Task: estimate the r2SCAN ΔSCF on r2SCAN+rVV10 geometries result for a Cl atom (bonded to Mo, and to Hf of the surface; Cl-Mo 2.69 Å, Cl-surface Hf 2.54 Å) of intact adsorbed MoOCl4 on pristine monoclinic HfO$_2$($\bar{1}$11) (adsorbed at a surface density of 0.76 × 10¹⁴ per cm²) (remark: its lab check passed, but had no case like this).
Answer: core-level Cl 2p3/2 binding energy (from the vacuum level of the adsorbate-free surface, calibrated to one measured line) 203.48 eV

Q: What does r2SCAN ΔSCF on r2SCAN+rVV10 geometries give for a Cl atom (bonded to Ta; accepting 2 H bonds from O; one of 3 alike) of intact adsorbed TaCl5 on hydroxylated monoclinic ZrO$_2$ ($\bar{1}$11) facet with 4.5 μ-OH groups per nm² (adsorbed at a surface density of 0.75 × 10¹⁴ per cm²) (remark: its lab check passed, but had no case like this; a bond of the surface opens)?
A: The core-level Cl 2p3/2 binding energy (from the vacuum level of the adsorbate-free surface, calibrated to one measured line) is 203.67 eV.

Q: What does r2SCAN ΔSCF on r2SCAN+rVV10 geometries give for a surface Cl atom (bonded to Al of the adsorbate; 0.9 Å above the adsorbate-free surface's top heavy atom) beside reacted Al(NMe2)3 (turned into C6H18AlClN3 (with Cl from the slab, on Si)) on Si(100)-(2×1), with one Cl on each dimer atom (coverage 0.85 per nm²) (remark: its lab check passed, but had no case like this; other products may be lower)?
A: The core-level Cl 2p3/2 binding energy (from the vacuum level of the adsorbate-free surface, calibrated to one measured line) is 203.55 eV.